First-principles data

| Compound | Symmetry | System | Theory | Remark | Ionization potential (IP) [eV] |
|---|---|---|---|---|---|
| hexagonal CoMgOS(10-10) surface | P6₃mc | - | r2SCAN+rVV10 | - | 5.22 |
| orthorhombic BaCuS₃Y(130) surface | Cmcm | - | r2SCAN | - | 4.01 |
| Ho2TeS2 | P-3m1 | (0001) surface | r2SCAN | 4f levels left out | 6.18 |
| antifluorite Rb₂Se(111) surface | - | - | r2SCAN | - | 3.15 |
| monoclinic Cd₃O₈V₂(10-1) surface | P2₁ | - | r2SCAN | - | 6.69 |
| trigonal AgScSe₂(10-12) surface | P-3m1 | - | r2SCAN | - | 5.72 |
| MgZnO2 | Pmc21 | (010) surface | r2SCAN | - | 6.51 |
| tetragonal Cu₂HgS₄Sn(001) surface | I-42m | - | r2SCAN+rVV10 | - | 5.17 |
| monoclinic Ca₂O₆RuTi(11-3) surface | P2₁/c | - | r2SCAN | - | 4.79 |
| cubic Al₁₂O₂₄SeSr₈Te(110) surface | P-43m | - | r2SCAN | - | 3.26 |
| rhombohedral KPt₂S₃(0001) surface | R-3m | - | r2SCAN+rVV10 | - | 3.43 |
| tetragonal MgRb₂SnTe₄(110) surface | I-42m | - | r2SCAN | - | 3.52 |
| tetragonal Ga₂SiTe(112) surface | P-4m2 | - | r2SCAN+rVV10 | - | 5.11 |
| LaSbO4 | P21/c | (100) surface | r2SCAN | - | 5.97 |
| dolerophanite (Cu₂O₅S) | - | (10-1)-oriented surface | r2SCAN | - | 7.02 |
| ZnAlBiTe | R3m | (11-20) surface | r2SCAN+rVV10 | - | 4.84 |